Calculated properties

Compound; Symmetry; System; Method; Remark; Surface formation energy [J m-2]
Au4CuGa(010); #65; 5.4 Å thin film; HSE; doubtful: it includes the strain energy of another functional's geometry; 0.8